Calculated properties

Formula  Case  Method  Remark  Energy of the electron valley a fraction 0.21 from Γ toward Z, referenced to the CBM, undoped host [eV]  Energy of the conduction valley at R relative to the band edge in the undoped host [eV]
InAlP₂ (P-4m2) at a substitutional Ge doping level of 1.4×10²¹/cm³ (12.5% of In positions)  neutral dopants arranged periodically in an ordered alloy, fixed undoped r2SCAN cell, without spin-orbit interaction  TASK on r²SCAN geometries  not checked against measurements  0.113  0.117